Simulation summary

[optB88-vdW] GaAu₂Y₃Mg₃ (101̄0) surface in P6̄2m, 13.1 Å slab: near-Fermi-level density of states (DOS, window half-width ≈ 0.2 eV) = 0.741 states/eV per atom
[DFT (LDA)] CuNiCo in P4/nmm: near-Fermi-level density of states (DOS, window half-width ≈ 0.2 eV) = 0.914 states/eV per atom, spin polarization near E_F = -60.01 %, maximum local spin moment = 1.547 Bohr magnetons
[DFT-HSE06] Sn₂In₃PtY₃, (101̄0) surface slab, slab thickness of about 13 Å, indexed in the ordered cell, Sn atoms nearest the surface replaced with Si: near-Fermi-level density of states (DOS, window half-width ≈ 0.2 eV) = 0.278 states/eV per atom
[DFT-r2SCAN] ZnAuHf₄N₂ in P6̄m2: near-Fermi-level density of states (DOS, window half-width ≈ 0.2 eV) = 0.418 states/eV per atom
[DFT-r2SCAN] PdLaGeN in P4/nmm: near-Fermi-level density of states (DOS, window half-width ≈ 0.2 eV) = 0.395 states/eV per atom
[DFT-r2SCAN] RuRh2Co in R-3m: near-Fermi-level density of states (DOS, window half-width ≈ 0.2 eV) = 1.113 states/eV per atom, average band velocity magnitude at E_F = 4.478 10⁵ m/s, spin polarization near E_F = -19.29 %, shear modulus (VRH average) = 86.41 GPa, Young's modulus E in the Hill approximation = 233.5 GPa, elastic stiffness coefficient c11 = 485.9 GPa
[DFT (LDA)] Zn₂LaMg₂ in I4/mmm: near-Fermi-level density of states (DOS, window half-width ≈ 0.2 eV) = 0.891 states/eV per atom
[DFT-HSE06] Co₂Sc₇S₂ (010) surface in Imm2, 20.3 Å slab: near-Fermi-level density of states (DOS, window half-width ≈ 0.2 eV) = 0.491 states/eV per atom
[DFT-HSE06] AlGaMn₄ (100) surface in Cmmm, 3.9 Å slab: near-Fermi-level density of states (DOS, window half-width ≈ 0.2 eV) = 0.397 states/eV per atom, spin polarization near E_F = -23.90 %, maximum local spin moment = 3.892 Bohr magnetons
[DFT-HSE06] AuNbTi (001) surface in P4/nmm, 9.2 Å slab: near-Fermi-level density of states (DOS, window half-width ≈ 0.2 eV) = 0.991 states/eV per atom
[DFT-PBEsol] Y3CoAl3Sn2 in P-62m, (10-10) surface, 18.6 Å film: near-Fermi-level density of states (DOS, window half-width ≈ 0.2 eV) = 0.430 states/eV per atom
[vdW-DF2] AgSeO3 in P21/m, sheet, 1 layer: near-Fermi-level density of states (DOS, window half-width ≈ 0.2 eV) = 0.598 states/eV per atom
[r2SCAN+SOC] ZnHfMg (100) surface in P4/nmm, 4.8 Å slab: near-Fermi-level density of states (DOS, window half-width ≈ 0.2 eV) = 0.290 states/eV per atom
[DFT (LDA)] CoSrSi (100) surface in P4/nmm, 7.7 Å slab: near-Fermi-level density of states (DOS, window half-width ≈ 0.2 eV) = 0.924 states/eV per atom
[WC] Ag3Sn in P63/mmc, (0001) surface, 4.7 Å film (remark: doubtful: the k-mesh, or the interpolation on it, may be too coarse): near-Fermi-level density of states (DOS, window half-width ≈ 0.2 eV) = 0.453 states/eV per atom
[SCAN+rVV10] AgAu₄Mn (101) surface in P4/mmm, 9.4 Å slab (remark: not the ground state; doubtful): near-Fermi-level density of states (DOS, window half-width ≈ 0.2 eV) = 0.356 states/eV per atom, spin polarization near E_F = 0.11 %
[DFT-HSE06] NiLaGeN in P4/nmm: near-Fermi-level density of states (DOS, window half-width ≈ 0.2 eV) = 0.367 states/eV per atom
[DFT-HSE06] CoYSb₂ in P4/nmm: near-Fermi-level density of states (DOS, window half-width ≈ 0.2 eV) = 0.468 states/eV per atom, spin polarization near E_F = -45.83 %, maximum local spin moment = 1.808 Bohr magnetons
[optB88-vdW] ZrHfS₂Te₂ in C2/m, two-dimensional (2D) nanosheet, number of layers: 3: near-Fermi-level density of states (DOS, window half-width ≈ 0.2 eV) = 0.140 states/eV per atom
[DFT-HSE06] Al₃Cu₄Ir₃ (100) surface in P2/m, 22.5 Å slab (remark: doubtful: the cells may differ in a second way, such as a distortion that only some of them made, so their differences needn't come from the stated change): near-Fermi-level density of states (DOS, window half-width ≈ 0.2 eV) = 0.343 states/eV per atom
[AM05] Zn₂Pt₂Ba (100) surface in I4/mmm, 10.8 Å slab (remark: doubtful): near-Fermi-level density of states (DOS, window half-width ≈ 0.2 eV) = 0.303 states/eV per atom
[r2SCAN+rVV10] GaCuZr (010) surface in Pnma, 6.2 Å slab: near-Fermi-level density of states (DOS, window half-width ≈ 0.2 eV) = 0.869 states/eV per atom
[WC] Sn₂ZnLu, (100) surface slab, with a thickness of about 8 Å (remark: doubtful): near-Fermi-level density of states (DOS, window half-width ≈ 0.2 eV) = 0.620 states/eV per atom
[r2SCAN+SOC] Ir₂Ca₃B (100) surface in C2/c, 9.0 Å slab: near-Fermi-level density of states (DOS, window half-width ≈ 0.2 eV) = 0.542 states/eV per atom
[DFT-HSE06] MoW₄Nb₅ (101) surface in P4/mmm, 9.4 Å slab: near-Fermi-level density of states (DOS, window half-width ≈ 0.2 eV) = 0.672 states/eV per atom
[DFT-PBEsol] Ta₂CN (112̄0) surface in P3m1, 6.5 Å slab: near-Fermi-level density of states (DOS, window half-width ≈ 0.2 eV) = 0.420 states/eV per atom
[HISS] ScGe (scandium monogermanide) in I4₁/amd: near-Fermi-level density of states (DOS, window half-width ≈ 0.2 eV) = 0.567 states/eV per atom
[rev-vdW-DF2] WTaS₃Se in Pm, two-dimensional (2D) nanosheet, 1 monolayer: near-Fermi-level density of states (DOS, window half-width ≈ 0.2 eV) = 0.390 states/eV per atom
[DFT-HSE06] TiZr₂Si₂ (100) surface in P4/mbm, 6.8 Å slab: near-Fermi-level density of states (DOS, window half-width ≈ 0.2 eV) = 0.984 states/eV per atom
[DFT-r2SCAN] GaLa₅Se₄ (100) surface in I4/m, 4.8 Å slab: near-Fermi-level density of states (DOS, window half-width ≈ 0.2 eV) = 0.757 states/eV per atom
[AM05] Al₂ZnBa (112̄0) surface in R3̄m, 6.5 Å slab: near-Fermi-level density of states (DOS, window half-width ≈ 0.2 eV) = 0.563 states/eV per atom
[DFT (LDA)] Mo₂TaSi₆ (110) surface in C2/m, 8.5 Å slab: near-Fermi-level density of states (DOS, window half-width ≈ 0.2 eV) = 0.460 states/eV per atom